formula & space group & system & theory & result \\
\hline
AlB2N3 & P-4m2 & +0.5% biaxial strain in the (001) plane & DFT-PBEsol & wavenumber of the lowest-lying optical phonon at the Brillouin zone centre (negative if imaginary) 192.2 cm^-1 \\
NiCuAl$_{2}$ & P4/mmm, No. 123 & - & DFT-PBEsol & near-Fermi-level density of states (DOS, window half-width ≈ 0.2 eV) 0.241 states/eV per atom; mean Fermi velocity ⟨v$_{F}$⟩ 9.027 10⁵ m/s; VRH shear modulus G 67.34 GPa; modulus of elasticity (Hill average) 176.3 GPa; C$_{11}$ 280.6 GPa; C$_{12}$ 46.55 GPa \\
NiAlSb & F-43m, No. 216 & - & SG4 & near-Fermi-level density of states (DOS, window half-width ≈ 0.2 eV) 0.289 states/eV per atom; mean Fermi velocity ⟨v$_{F}$⟩ 6.822 10⁵ m/s; VRH shear modulus G 48.02 GPa; modulus of elasticity (Hill average) 126.6 GPa; C$_{11}$ 177.4 GPa; C$_{12}$ 85.74 GPa \\
BaAu$_{2}$P$_{4}$ & Fddd, No. 70 & +1% biaxial strain parallel to (010) & DFT-r2SCAN & strain energy E$_{s}$ 0.757 meV per atom; average of the two in-plane principal stresses (tension taken as positive) 0.525 GPa \\